Computed values

Fe2CuCo2NiCdGa (Pmm2), 3 + 3 superlattice / r2SCAN / density of states within about 0.4 eV of the Fermi level 0.511 states/eV per atom / spin polarisation near the Fermi level -38.52 % / largest spin moment on one atom 3.024 μB